DFT results

Formula	System	Functional	Remark	Result
dissociative (e,2e) ionization of gas-phase HC3N to CN⁺ and neutral C2H	parent molecule: cyanoacetylene	ωB97M-V//ωB97X-D3(BJ)	-	thermochemical threshold energy at 0 K 20.74 eV
amorphous Si3N4 bearing 4.3 NH2 and 4.3 NH nm⁻² compared with amorphous SiO2 bearing 4.1 OH nm⁻²	initial uptake of MoCl5 after the inhibitor acetic acid (100 Pa; a layer with a one-molecule gap in each cell wherever it stays), precursor at 10 Pa	transition-state theory on HSE06-D3(BJ)//r2SCAN+rVV10 (no better than guessing on published processes)	r2SCAN+rVV10 missed its lab check on sticking probabilities; first steps on ideal surfaces, not a film's selectivity; one patch of a glass that a learned potential made; the slab has a lower form; this approach missed its lab check on selectivity; uptake on Si3N4 is rough	log10 of the uptake rate on Si3N4 over that on SiO2 (250 °C) 5.9
amorphous SiO2 surface with 4.1 OH groups per nm²	band of the symmetric Si-Cl stretch of Cl bonded to Si (one mode per cell) at the reacting site after the step O-H* + Si2Cl6 → O-Si(SiCl3)Cl2* + HCl (SiCl3 = trichlorosilyl), 1.5 nm² cell	rev-vdW-DF2	such values missed their lab check in r2SCAN+rVV10; one small patch, and a learned potential made the glass; the product may have lower forms; less sure, as it couples to atoms that were held	harmonic wavenumber 458 cm-1
H⁻ + RhCl⁺ ion-pair channel of gas-phase RhHCl under electron impact	-	PBE0-D3(BJ)//ωB97X-D3(BJ)	not checked against measurements	thermochemical threshold energy at 0 K 10.78 eV